DFT results

Task: estimate the r2SCAN with HSE06 band edges result for rhenium on the hafnium site in ordered Hf0.5Zr0.5O2 (P-1) (ordered phase of the alloy, optimal growth conditions for incorporation, chemical potentials of 0 eV (Re) and -6.48 eV (Hf) relative to their elemental references) (remark: not checked against measurements).
Answer: defect formation energy ΔHD,q (q = -3, EF = EV) 15.42 eV and formation energy (EF = Eg/2) 1.06 eV

Q: What does r2SCAN on HSE06 geometries give for scandium on the aluminum site adjacent to an aluminum monovacancy in wurtzite AlN (charge -2, spin 1/2, about C1 symmetry, nucleus: Al with 4 N at 1.87 to 1.90 Å, 1.87 Å from the atom with the most spin, the lower in isotropic coupling's size of 2 such) (remark: the isotropic part lacks core polarization)?
A: The isotropic hyperfine parameter a for ²⁷Al is -29.4 MHz and the ²⁷Al anisotropic hyperfine constant b (A∥ = a + 2b) is 0.81 MHz.

Q: What does HSE06 on r2SCAN geometries give for an In atom (with a share of the trapped electrons; neighbours O at 2.07, 2.15 and 2.34 Å; H at 2.00 Å; nearest metal In at 2.92 Å; 1.66 Å from the defect) at an O vacancy with one H 2.1 Å away (charge -1; as H on metal; the missing O was bonded to 3 In and 1 Zn; the metals nearest to the vacant site are In at 1.6 Å, In at 1.8 Å, Zn at 2.4 Å, In at 2.8 Å and In at 3.5 Å) in non-crystalline In–Ga–Zn oxide with [In]:[Ga]:[Zn] = 10:1:1 (remark: such values missed their lab check, which had only other elements; a learned potential made the glass; it may ionize in a larger cell; metals trap two of the electrons, and in HSE06 such forms are almost never as stable as charge +1)?
A: The C_Q (e²qQ/h) of ¹¹⁵In is -196 MHz and the quadrupolar asymmetry parameter ηQ is 0.56.

Task: estimate the HSE result for H_i in a-In-Sc-O (In:Sc = 5:1) (site mean) (remark: a learned potential made the glass; not checked against measurements; the RPA puts such levels lower in energy; some of its traps are shallow in r2SCAN, and may ionise in a larger cell).
Answer: (+1/−1) transition level below the conduction band -0.78 eV and energy separation EC − ET for the +1/-1 transition, each charge state having made any downhill hop -0.80 eV